Calculated properties

According to transition-state theory on optB88-vdW//r2SCAN+rVV10 (no better than guessing on published processes), the initial uptake of MoCl5 after the inhibitor pinacolborane (100 Pa; a full layer wherever it stays) on bare Mo(110) versus amorphous Si3N4 with 4.3 NH2 and 4.3 NH per nm² (at 10 Pa precursor) (remark: r2SCAN+rVV10 missed its lab check on sticking probabilities; first steps on ideal surfaces, not a film's selectivity; one patch of a glass that a learned potential made; the slab has a lower form; this approach missed its lab check on selectivity; uptake on Mo(110) is rough; uptake on Si3N4 is rough) has a log10 of the uptake rate ratio of Mo(110) to Si3N4 at 250 °C of 4.1.